First-principles data

compound & symmetry & case & theory & remark & ionization potential [eV] \\
\hline
Cd3Zn2S2Te3 & R3m & (11-20) surface, 6.4 Å film & DFT-r2SCAN & - & 5.71 \\
MgSnSi2O6 & - & neutral Mg-on-Si antisite in a sheet, 30-atom cell & DFT-r2SCAN & doubtful & 4.34 \\
Na$_{2}$LiPSe$_{4}$ & I$\bar{4}$, no. 82 & (100) slab, 3.6-Å-thick slab & AM05 & - & 5.17 \\
In$_{4}$S$_{2}$Se$_{3}$Te & - & $\mathrm{Te_{S}}^{0}$ (site 1 of 2) in a sheet, 20 atoms per supercell & DFT-r2SCAN & doubtful & 5.94 \\
SnGe$_{4}$S$_{2}$Se$_{3}$ & R3m, no. 160 & (11$\bar{2}$0) slab, 7.8-Å-thick slab & DFT-HSE06 & doubtful: the cells may differ in a second way, such as a distortion that only some of them made, so their differences needn't come from the stated change & 5.13 \\
CaAgBi & P63mc & (10-10) surface, 4.2 Å film & DFT-r2SCAN & - & 4.17 \\
Cd2HgO3 & Imm2 & (010) surface, 10.8 Å film & DFT-r2SCAN & - & 5.77 \\
platinum dioxide & Pa$\bar{3}$, no. 205 & (001) slab, 9.8-Å-thick slab & vdW-DF3-opt2 & - & 6.68 \\
TiSn$_{3}$S$_{2}$Se$_{6}$ & - & $\mathrm{Te_{S}}$ (next to 2 Sn and 1 Ti) in a sheet, 25% Te-doped & HLE17 & doubtful & 7.30 \\
Sn4GeS5Se5 & - & sheet & HSEsol & doubtful & 6.88 \\
Hf2ZrTiSe8 & - & sheet & DFT-PBEsol & - & 5.32 \\
Mo2RuTe4 & P-1 & (001) surface, 14.1 Å film & DFT (LDA) & - & 5.00 \\
wolframite-type scandium tantalate & - & (110) slab, 3.7-Å-thick slab & DFT-HSE06 & - & 7.93 \\
YCuP & I41md & (110) surface, 5.5 Å film & DFT (LDA) & - & 3.78 \\
Ba3IrO6 & C2/m & (010) surface, 9.0 Å film & DFT-r2SCAN & not the ground state; doubtful: the cells may differ in a second way, such as a distortion that only some of them made, so their differences needn't come from the stated change & 4.09 \\
LiAgMoO$_{4}$ & I$\bar{4}$, no. 82 & (100) slab, 7.6-Å-thick slab & DFT-r2SCAN & - & 7.06 \\
RbSnInCl$_{6}$ & P312, no. 149 & (11$\bar{2}$0) slab, 3.5-Å-thick slab & HISS & - & 7.84 \\
RbNa2TaSe4 & I-42m & (100) surface, 11.3 Å film & DFT-r2SCAN & - & 6.02 \\
Ga3Al2PAs4 & Cm & (010) surface, 4.0 Å film & WC & - & 5.40 \\
SrMgSn & Pnma, no. 62 & (010) slab, 7.3-Å-thick slab & DFT-HSE06 & - & 3.64 \\
ordered In$_{0.25}$Al$_{0.75}$Sb & Cm, no. 8 & (010) slab, 4.4-Å-thick slab & DFT-r2SCAN & - & 5.30 \\
MgCd2Hg2Te5 & Imm2 & (010) surface, 9.2 Å film & DFT-HSE06 & - & 5.66 \\
KMgSbCl6 & P312 & (11-20) surface, 10.0 Å film & SCAN+rVV10 & - & 7.22 \\
RbLi2SbBr6 & R-3 & (10-10) surface, 7.9 Å film & EV93 & - & 5.97 \\